Simulation summary

| Crystal | Case | Functional | Remark | Result |
|---|---|---|---|---|
| isolated Cr⁰–Lu⁰ atom pair | classical trajectories on the repulsive branch of the lowest potential curve found, at the stated c.m. energy | scalar-relativistic MP2 | not checked against measurements; less sure, as one determinant describes the pair poorly; far from CCSD(T), as second order isn't enough | momentum-transfer cross section (at 100 eV) 3.72 Å²; momentum-transfer cross section (at 300 eV) 2.48 Å²; momentum-transfer cross section (at 1000 eV) 1.46 Å²; momentum-transfer cross section (at 3000 eV) 0.798 Å² |
| gas-phase dissociation IrCp(C2H4) → IrCp + C2H4 | - | CCSD(T)//ωB97X-D3(BJ) | not checked against measurements | bond dissociation energy at 0 K 2.97 eV |